## AuSeH (P1̄)
rVV10 results
density of states N(E) averaged over approximately E_F ± 0.2 eV: 0.071 states/eV per atom

## LaAg3Si2 (Cmmm)
DFT (r2SCAN) results
average volume per atom: 19.4 Å3/atom

## HfAlC₂ (P4/mmm)
DFT-PBEsol results
remark: without LO-TO splitting
highest-frequency Γ mode without LO–TO splitting: 655 cm^-1

## NaAgF₂ (P6₃/mmc)
DFT (r2SCAN) results
static k value: 7.4

## cadmium tin phosphide chalcopyrite, +3% [110]/[001] shear strain
hybrid DFT (HSE06) results
wavenumber of the lowest-lying optical phonon at the Brillouin zone centre (negative if imaginary): 62.34 cm^-1

## AlSiCN (P3m1), +2.4% biaxial strain in (0001), no Poisson relaxation
DFT-PBEsol results
calculated min. direct gap: 3.791 eV

## Au₂ZnGa₂ (P3̄m1)
MS0 results
average volume per atom: 17.3 Å3/atom

## Mg₅ZnTe₆ (P3̄1m), uniaxial [0001] strain of +2%
hybrid DFT (HSE06) results
mean transverse strain ε_trans: -0.451 %

## Ni9Ga2Ge (P-3m1)
DFT-PBEsol results
average volume per atom: 11.0 Å3/atom

## r-BN (R3m), at 4 GPa
r2SCAN+rVV10 results
a-axis lattice constant: 2.494 angstrom
c lattice constant: 9.051 angstrom
ρ: 2.536 g/cm^3
average nearest-neighbour interatomic distance: 1.440 angstrom
shortest B–neighbor distance in the first coordination shell: 1.440 angstrom
longest center-to-vertex distance in the B coordination polyhedron: 1.440 angstrom
lab value: BN (r-BN, R3m) at ambient pressure: a = 2.504, c = 10.01 Å; BN (rhombohedral, R3m) at ambient pressure: density 2.25 g/cm³

## BaMgAl₂Si (Imm2)
DFT (r2SCAN) results
total EPC strength λ: 0.321
electron mean free path at 300 K: 8.981 nm

## Y₂SH₄ (R3̄m)
DFT (LDA) results
second-order elastic constant C13: 37.74 GPa
second-order elastic constant C33: 196.4 GPa
second-order elastic constant C44: 53.76 GPa
ν (Hill average): 0.217
longitudinal wave speed c_L in a polycrystal: 6.512 km/s
transverse sound velocity v_t of the polycrystalline aggregate: 3.913 km/s